DFT results

DD-RSH-CAM run on BiSbTe3 [P2/m], strontium substitutional on bismuth, atomically ordered alloy finished: d_min(Sr–Te), q = -1 = 3.23 Å, off-center displacement of Sr (charge state -1) = 0.03 Å